{"compound": "amorphous InGaZnO4 (cooled at 270 K/ps)", "system": "O atom (bonded to 3 Ga; 2.22 Å from the defect) at an O vacancy holding one H (charge -1; as H on metal; the missing O was bonded to 2 In and 2 Ga; nearest metals Ga at 1.8 Å, Ga at 2.3 Å, In at 2.5 Å, Zn at 3.4 Å and In at 3.5 Å)", "method": "DFT (r2SCAN)", "remark": "not checked against measurements; a learned potential made the glass; the structure isn't a minimum in HSE06; it may ionize in a larger cell; metals trap two of the electrons, and in HSE06 such forms are almost never as stable as charge +1; includes a lasting rearrangement of the glass; without the cell's charged background, about 0.2 eV higher per unit of positive charge; with the core hole its sign may differ", "initial-state contribution to the O 1s binding energy shift from the average over O atoms in the defect-free film [eV]": 0.12, "initial-state oxygen 1s core-electron binding energy minus that of the same atom without the defect [eV]": 0.32}